Simulation summary

## monoclinic BaCl2H (space group P2/m)
r2SCAN results
arithmetic mean of the Voigt and Reuss shear moduli: 11.86 GPa
E_VRH: 31.74 GPa
Poisson's ratio (Voigt–Reuss–Hill average): 0.338
longitudinal wave velocity of the polycrystalline aggregate: 3.736 km s⁻¹
isotropic aggregate VS: 1.846 km s⁻¹
Debye temperature ΘD from the average sound velocity: 211.1 K

## NaMg2AlS4 (space group I-42m)
PBEsol results
arithmetic mean of the Voigt and Reuss shear moduli: 13.84 GPa
E_VRH: 37.69 GPa
elastic stiffness coefficient c11: 83.26 GPa
elastic stiffness coefficient c12: 42.13 GPa
elastic stiffness coefficient c13: 45.40 GPa
elastic stiffness coefficient c33: 40.36 GPa

## monoclinic Al2AsGa3P3Sb (space group C2)
MACE-MPA-0+D3(BJ) (machine-learned potential) results
arithmetic mean of the Voigt and Reuss shear moduli: 37.35 GPa
E_VRH: 97.23 GPa
maximum zone-centre phonon frequency ω_max of the modelled cell: 425.3 cm-1
mixing energy relative to Ga3Al2P4Sb and Ga3Al2As4Sb in the Imm2 structure: 2.172 meV atom⁻¹
Poisson's ratio (Voigt–Reuss–Hill average): 0.302
empirically estimated Vickers hardness: 5.640 GPa

## Cs2Rb3CuSb2 (space group R3m)
SevenNet-0 (machine-learned potential) results
arithmetic mean of the Voigt and Reuss shear moduli: 7.25 GPa
E_VRH: 19.00 GPa
maximum zone-centre phonon frequency ω_max of the modelled cell: 231.2 cm-1
mixing energy relative to Cs5CuSb2 and Rb5CuSb2 in the R-3m structure: -10.42 meV atom⁻¹
Poisson's ratio (Voigt–Reuss–Hill average): 0.311
longitudinal wave velocity of the polycrystalline aggregate: 2.550 km s⁻¹

## monoclinic As2S3Sc6Se (space group C2)
PET-OMAD-S (machine-learned potential) results
arithmetic mean of the Voigt and Reuss shear moduli: 53.90 GPa
E_VRH: 136.2 GPa
maximum zone-centre phonon frequency ω_max of the modelled cell: 320.1 cm-1
mixing energy relative to Sc3AsSe2 and Sc3AsS2 in the Immm structure: 2.225 meV atom⁻¹
Poisson's ratio (Voigt–Reuss–Hill average): 0.264
longitudinal wave velocity of the polycrystalline aggregate: 6.131 km s⁻¹

## Ta4Ti2SnPb (space group C2)
SevenNet-0 (machine-learned potential) results
arithmetic mean of the Voigt and Reuss shear moduli: 36.62 GPa
E_VRH: 101.7 GPa
maximum zone-centre phonon frequency ω_max of the modelled cell: 187.2 cm-1
mixing energy relative to Ti6SnPb and Ta6SnPb in the F4132 structure: 15.77 meV atom⁻¹
Poisson's ratio (Voigt–Reuss–Hill average): 0.389
longitudinal wave velocity of the polycrystalline aggregate: 3.993 km s⁻¹

## rhombohedral AlHf2N (space group R-3m)
SevenNet-0 (machine-learned potential) results
arithmetic mean of the Voigt and Reuss shear moduli: 51.08 GPa
E_VRH: 138.0 GPa
elastic stiffness coefficient c11: 226.3 GPa
elastic stiffness coefficient c12: 111.5 GPa
elastic stiffness coefficient c13: 122.7 GPa
elastic stiffness coefficient c33: 220.7 GPa

## YLuCl6 (space group Fm-3m)
PET-MAD-S 1.6 (machine-learned potential) results
arithmetic mean of the Voigt and Reuss shear moduli: 17.27 GPa
E_VRH: 44.98 GPa
elastic stiffness coefficient c11: 99.41 GPa
elastic stiffness coefficient c12: 7.25 GPa
elastic stiffness coefficient c44: 7.67 GPa
maximum zone-centre phonon frequency ω_max of the modelled cell: 336.6 cm-1

## monoclinic HfIr4Ni4Zr3 (space group Cm)
PET-OMat-S (machine-learned potential) results
arithmetic mean of the Voigt and Reuss shear moduli: 61.14 GPa
E_VRH: 165.5 GPa
maximum zone-centre phonon frequency ω_max of the modelled cell: 245.3 cm-1
mixing energy relative to HfIrNi and ZrIrNi in the Cmcm structure: 0.483 meV atom⁻¹
Poisson's ratio (Voigt–Reuss–Hill average): 0.353
longitudinal wave velocity of the polycrystalline aggregate: 4.628 km s⁻¹

## monoclinic Cs3KNiO4 (space group Cm)
PET-OMat-S (machine-learned potential) results
arithmetic mean of the Voigt and Reuss shear moduli: 10.65 GPa
E_VRH: 27.25 GPa
maximum zone-centre phonon frequency ω_max of the modelled cell: 555.7 cm-1
mixing energy relative to Cs4NiO4 and K4NiO4 in the C2/m structure: 4.695 meV atom⁻¹
Poisson's ratio (Voigt–Reuss–Hill average): 0.280
longitudinal wave velocity of the polycrystalline aggregate: 2.877 km s⁻¹

## orthorhombic As3Ca2Cu8Sb (space group Amm2)
PET-OMat-S (machine-learned potential) results
arithmetic mean of the Voigt and Reuss shear moduli: 30.50 GPa
E_VRH: 81.76 GPa
maximum zone-centre phonon frequency ω_max of the modelled cell: 220.0 cm-1
mixing energy relative to CaCu4Sb2 and CaCu4As2 in the P42/mnm structure: 6.722 meV atom⁻¹
Poisson's ratio (Voigt–Reuss–Hill average): 0.340
longitudinal wave velocity of the polycrystalline aggregate: 4.330 km s⁻¹

## orthorhombic GeNi6Rh8Sn (space group Cmmm)
MACE-MPA-0 (machine-learned potential) results
arithmetic mean of the Voigt and Reuss shear moduli: 75.61 GPa
E_VRH: 202.7 GPa
maximum zone-centre phonon frequency ω_max of the modelled cell: 238.7 cm-1
mixing energy relative to Rh4Ni3Ge and Rh4Ni3Sn in the I4/mmm structure: 9.641 meV atom⁻¹
Poisson's ratio (Voigt–Reuss–Hill average): 0.340
longitudinal wave velocity of the polycrystalline aggregate: 5.418 km s⁻¹

## orthorhombic Ge3Hf3Ti2Zr (space group Amm2)
MACE-MPA-0 (machine-learned potential) results
arithmetic mean of the Voigt and Reuss shear moduli: 70.72 GPa
E_VRH: 182.7 GPa
maximum zone-centre phonon frequency ω_max of the modelled cell: 262.6 cm-1
mixing energy relative to HfTiGe and HfZrGe in the P-62m structure: 11.68 meV atom⁻¹
Poisson's ratio (Voigt–Reuss–Hill average): 0.292
longitudinal wave velocity of the polycrystalline aggregate: 5.028 km s⁻¹

## hexagonal lanthana
r2SCAN results
arithmetic mean of the Voigt and Reuss shear moduli: 42.71 GPa
E_VRH: 114.8 GPa
elastic stiffness coefficient c11: 212.4 GPa
elastic stiffness coefficient c12: 127.0 GPa
elastic stiffness coefficient c13: 85.16 GPa
elastic stiffness coefficient c33: 133.7 GPa

## La2Fe2P2N (space group C2/m)
PET-OMat-S (machine-learned potential) results
arithmetic mean of the Voigt and Reuss shear moduli: 64.60 GPa
E_VRH: 163.2 GPa
Poisson's ratio (Voigt–Reuss–Hill average): 0.263
longitudinal wave velocity of the polycrystalline aggregate: 5.509 km s⁻¹
isotropic aggregate VS: 3.124 km s⁻¹
Debye temperature ΘD from the average sound velocity: 404.7 K

## Mg3Y3Pd2Au (space group P-62m)
PET-MAD-S 1.6 (machine-learned potential) results
arithmetic mean of the Voigt and Reuss shear moduli: 21.32 GPa
E_VRH: 57.89 GPa
elastic stiffness coefficient c11: 88.81 GPa
elastic stiffness coefficient c12: 49.96 GPa
elastic stiffness coefficient c13: 63.04 GPa
elastic stiffness coefficient c33: 80.77 GPa

## monoclinic Cd2Co2La4Zn (space group Pm)
MACE-MPA-0 (machine-learned potential) results
arithmetic mean of the Voigt and Reuss shear moduli: 18.24 GPa
E_VRH: 48.35 GPa
maximum zone-centre phonon frequency ω_max of the modelled cell: 162.6 cm-1
Poisson's ratio (Voigt–Reuss–Hill average): 0.326
longitudinal wave velocity of the polycrystalline aggregate: 3.168 km s⁻¹
isotropic aggregate VS: 1.611 km s⁻¹

## CoNi2Au6Ga6 (space group R3)
PET-OMat-S (machine-learned potential) results
arithmetic mean of the Voigt and Reuss shear moduli: 14.68 GPa
E_VRH: 42.04 GPa
maximum zone-centre phonon frequency ω_max of the modelled cell: 217.6 cm-1
mixing energy relative to CoAu2Ga2 and NiAu2Ga2 in the P3m1 structure: -0.846 meV atom⁻¹
Poisson's ratio (Voigt–Reuss–Hill average): 0.432
longitudinal wave velocity of the polycrystalline aggregate: 3.275 km s⁻¹

## tetragonal AgAlHg2Te4 (space group I-42m)
PET-MAD-S 1.6 (machine-learned potential) results
arithmetic mean of the Voigt and Reuss shear moduli: 13.39 GPa
E_VRH: 36.37 GPa
elastic stiffness coefficient c11: 53.34 GPa
elastic stiffness coefficient c12: 38.55 GPa
elastic stiffness coefficient c13: 37.45 GPa
elastic stiffness coefficient c33: 51.25 GPa

## monoclinic AlLi2Pd6Pt3 (space group C2/m)
PET-OMAD-S (machine-learned potential) results
arithmetic mean of the Voigt and Reuss shear moduli: 67.61 GPa
E_VRH: 179.8 GPa
maximum zone-centre phonon frequency ω_max of the modelled cell: 373.4 cm-1
mixing energy relative to LiPtPd2 and AlPtPd2 in the P4/mmm structure: 0.033 meV atom⁻¹
Poisson's ratio (Voigt–Reuss–Hill average): 0.330
longitudinal wave velocity of the polycrystalline aggregate: 4.619 km s⁻¹

## tetragonal BInN2 (space group I-42d)
SevenNet-0+D3(BJ) (machine-learned potential) results
arithmetic mean of the Voigt and Reuss shear moduli: 101.6 GPa
E_VRH: 262.9 GPa
elastic stiffness coefficient c11: 377.2 GPa
elastic stiffness coefficient c12: 172.1 GPa
elastic stiffness coefficient c13: 170.0 GPa
elastic stiffness coefficient c33: 216.9 GPa

## Ti6CN2 (space group P42/mnm)
PET-MAD-S 1.6 (machine-learned potential) results
arithmetic mean of the Voigt and Reuss shear moduli: 119.5 GPa
E_VRH: 297.4 GPa
elastic stiffness coefficient c11: 297.2 GPa
elastic stiffness coefficient c12: 160.3 GPa
elastic stiffness coefficient c13: 112.3 GPa
elastic stiffness coefficient c33: 384.0 GPa

## Sr2Bi2O4BrCl (space group Pm)
MACE-MPA-0 (machine-learned potential) results
arithmetic mean of the Voigt and Reuss shear moduli: 16.02 GPa
E_VRH: 41.74 GPa
maximum zone-centre phonon frequency ω_max of the modelled cell: 551.2 cm-1
Poisson's ratio (Voigt–Reuss–Hill average): 0.303
longitudinal wave velocity of the polycrystalline aggregate: 3.200 km s⁻¹
isotropic aggregate VS: 1.701 km s⁻¹

## CaPtGa2 (space group Cmcm)
PET-OMAD-S (machine-learned potential) results
arithmetic mean of the Voigt and Reuss shear moduli: 33.12 GPa
E_VRH: 86.08 GPa
Poisson's ratio (Voigt–Reuss–Hill average): 0.299
longitudinal wave velocity of the polycrystalline aggregate: 3.720 km s⁻¹
isotropic aggregate VS: 1.990 km s⁻¹
Debye temperature ΘD from the average sound velocity: 249.8 K

## trigonal Fr2I6Th (space group P-3m1)
PBEsol results
arithmetic mean of the Voigt and Reuss shear moduli: 4.37 GPa
E_VRH: 11.49 GPa
elastic stiffness coefficient c11: 20.90 GPa
elastic stiffness coefficient c12: 7.44 GPa
elastic stiffness coefficient c13: 5.04 GPa

## monoclinic Mo5Ti3 (space group C2/m)
EAM (force field) results
arithmetic mean of the Voigt and Reuss shear moduli: 87.75 GPa
E_VRH: 227.4 GPa
Poisson's ratio (Voigt–Reuss–Hill average): 0.296
longitudinal wave velocity of the polycrystalline aggregate: 6.167 km s⁻¹
isotropic aggregate VS: 3.321 km s⁻¹
Debye temperature ΘD from the average sound velocity: 435.7 K

## monoclinic GaIn3S4 (space group Cm)
rev-vdW-DF2 results
arithmetic mean of the Voigt and Reuss shear moduli: 16.53 GPa
E_VRH: 41.91 GPa
maximum zone-centre phonon frequency ω_max of the modelled cell: 318.2 cm-1
mixing energy relative to GaS and InS in the R-3m structure: 16.23 meV atom⁻¹
Poisson's ratio (Voigt–Reuss–Hill average): 0.268

## orthorhombic CdHg2Se3 (space group Cmc2_1)
PBEsol results
arithmetic mean of the Voigt and Reuss shear moduli: 14.00 GPa
E_VRH: 38.50 GPa
maximum zone-centre phonon frequency ω_max of the modelled cell: 187.8 cm-1
mixing energy relative to CdSe and HgSe in the P63mc structure: 3.732 meV atom⁻¹
Poisson's ratio (Voigt–Reuss–Hill average): 0.375
longitudinal wave velocity of the polycrystalline aggregate: 3.113 km s⁻¹

## rhombohedral Al2Co2Cu3 (space group R3m)
SevenNet-l3i5 (machine-learned potential) results
arithmetic mean of the Voigt and Reuss shear moduli: 51.46 GPa
E_VRH: 140.3 GPa
elastic stiffness coefficient c11: 237.5 GPa
elastic stiffness coefficient c12: 135.0 GPa
elastic stiffness coefficient c13: 122.4 GPa
elastic stiffness coefficient c33: 310.1 GPa

## monoclinic CGe4 (space group C2/m)
PET-OMat-S (machine-learned potential) results
arithmetic mean of the Voigt and Reuss shear moduli: 54.77 GPa
E_VRH: 134.1 GPa
Poisson's ratio (Voigt–Reuss–Hill average): 0.224
empirically estimated Vickers hardness: 8.270 GPa
longitudinal wave velocity of the polycrystalline aggregate: 5.330 km s⁻¹
isotropic aggregate VS: 3.178 km s⁻¹

## cubic H6LiNa2Rh (space group Fm-3m)
r2SCAN results
arithmetic mean of the Voigt and Reuss shear moduli: 35.33 GPa
E_VRH: 83.53 GPa
elastic stiffness coefficient c11: 84.14 GPa
elastic stiffness coefficient c12: 23.61 GPa
elastic stiffness coefficient c44: 39.18 GPa
Poisson's ratio (Voigt–Reuss–Hill average): 0.182

## AuCoS2 (space group P2/c)
PBEsol results
arithmetic mean of the Voigt and Reuss shear moduli: 46.40 GPa
E_VRH: 124.1 GPa
Poisson's ratio (Voigt–Reuss–Hill average): 0.338
longitudinal wave velocity of the polycrystalline aggregate: 4.777 km s⁻¹
isotropic aggregate VS: 2.364 km s⁻¹
Debye temperature ΘD from the average sound velocity: 313.5 K